Calculated properties

[PBEsol ΔSCF on r2SCAN+rVV10 geometries] a-SiO2 functionalized with OH at 4.1 groups/nm², C atom (bonded to 3 H and O; one of 4 alike) of intact adsorbed Ti(OMe)4, coverage = 0.69/nm2 (remark: its lab check passed, but had no case like this; one small patch, and a learned potential made the glass; the surface is metastable, as it has a lower form): C 1s binding energy (referenced to the vacuum level of the adsorbate-free surface, calibrated to one measured line) = 292.00 eV